Calculated properties

InMe3 adsorbed on Si(111), with one F on each top Si atom (molecular adsorption, coverage 0.87 nm⁻²) was studied in r2SCAN+rVV10 (remark: an idealized termination), where its surface preparation energy (distortion to the adsorption geometry) equals 0.01 eV, its E_def(adsorbate) equals 0.00 eV, its adsorbate-slab interaction energy, excluding deformation energies equals -0.37 eV and its adsorption energy contribution from nonlocal vdW correlation equals -0.24 eV. Within r2SCAN+rVV10, aniline adsorbed on Ge(111), with one Cl on each top Ge atom (molecular adsorption, coverage 0.80 nm⁻²) is found to have a surface preparation energy (distortion to the adsorption geometry) of 0.01 eV, an E_def(adsorbate) of 0.00 eV, an adsorbate-slab interaction energy, excluding deformation energies of -0.42 eV and an adsorption energy contribution from nonlocal vdW correlation of -0.26 eV. SiH2(NEt2)2 adsorbed on chlorinated rutile TiO2(110), with 2.6 terminal Cl and 2.6 bridging Cl per nm² (molecular adsorption, coverage 0.44 nm⁻²) was studied in r2SCAN+rVV10 (remark: the gap nearly closes, so it's sensitive to the cell and method; at best metastable, as a reacted form is lower in r2SCAN+rVV10), where its surface preparation energy (distortion to the adsorption geometry) equals 0.09 eV, its E_def(adsorbate) equals 0.11 eV, its adsorbate-slab interaction energy, excluding deformation energies equals -1.43 eV and its adsorption energy contribution from nonlocal vdW correlation equals -0.74 eV.